Simulation summary

Calculations on a neutral Ta vacancy (site 1 of 3) in Ta3NbTi2C6 (space group Pm) (24-atom cell, from the pure elements) with PET-OMat-S (machine-learned potential) yield an energy of formation of 5.1 eV.
With MACE-MPA-0 (machine-learned potential), we obtain for a neutral iron interstitial (Fe_{i}) in Fe (space group Fm-3m) (27-atom cell, from the pure elements) an energy of formation of 4.1 eV.
With PBEsol, we obtain for a neutral gallium-on-aluminum antisite (GaAl) (site 1 of 2) in ordered Ga0.6Al0.4P (space group Cm) (30-atom cell, from the pure elements) an energy of formation of 0.3 eV.
Calculations on a neutral sodium-on-indium antisite (NaIn) in Na3AgIn2 intermetallic (space group Fd-3m) (24-atom cell, from the pure elements) with PBEsol (remark: doubtful) yield an energy of formation of 0.6 eV.
With PET-OMAD-S (machine-learned potential), we obtain for a neutral vacant lead site (VPb) (next to 4 Ge) in Ge2Pb3Si (space group P3m1) (24-atom cell, from the pure elements) an energy of formation of 0.7 eV.
Calculations on a neutral vacant tantalum site (VTa) (site 2 of 2) in ordered Ta0.75Nb0.25C (space group I4/mmm) (32-atom cell, from the pure elements) with PBE (remark: doubtful: it includes the strain energy of another functional's geometry) yield an energy of formation of 4.3 eV.
With PBE+D3(BJ), we obtain for a neutral vacant cadmium site (VCd) in wurtzite CdS (36-atom cell, S-rich) (remark: doubtful: it includes the strain energy of another functional's geometry) an energy of formation of 2.6 eV.
With PBE, we obtain for a neutral vacant silicon site (VSi) (site 1 of 4) in ordered PtGe0.375Si0.625 (space group Pm) (32-atom cell, from the pure elements) an energy of formation of 1.1 eV.
Calculations on a neutral boron-on-aluminum antisite (BAl) in AlBN2 (space group P3m1) (36-atom cell, from the pure elements) with r2SCAN (remark: doubtful: it includes the strain energy of another functional's geometry) yield an energy of formation of 0.3 eV.
With PET-MAD-S 1.6 (machine-learned potential), we obtain for a neutral Ca vacancy in CaGa2P2 (space group P63/mmc) (30-atom cell, from the pure elements) an energy of formation of 3.4 eV.
With PBE, we obtain for a neutral Ge-on-Si antisite in SiGe (space group P3m1) (36-atom cell, Si-rich) (remark: doubtful: it includes the strain energy of another functional's geometry) an energy of formation of -0.1 eV.
Calculations on a neutral vacant nickel site (VNi) in titanium nickel silicide (TiNiSi2) (space group P4/mmm) (32-atom cell, from the pure elements) with PBE (remark: doubtful: it includes the strain energy of another functional's geometry) yield an energy of formation of 0.9 eV.